Calculations on NbWN2Br2 [Cm] with PBE+D3(BJ) yield a mean distance from the Br site to its 13 nearest neighbours of 3.068 Å.